Compound & System & Theory & Remark & Length of the new La-O bond in the product [Å] \\
\hline
OH-terminated α-cristobalite SiO2(101) with 4.9 OH nm⁻² as single silanols & reaction Al-O-H* + LaCp3 → Al-O-La(C5H5)2* + CpH (next cycle's ligand exchange; following O-H* + AlMe3 → O-AlMe2* + CH4 and then O-AlMe2* + H2O → O-AlMe(OH)* + CH4 and then O-AlMe(OH)* + H2O → O-Al(OH)2* + CH4; the grafted Al is bonded to one O and one OH of the surface), 1.63 nm² cell & r²SCAN+rVV10 & the reference surface relaxed to a lower form; the starting fragment isn't quite the equation's & 2.52 \\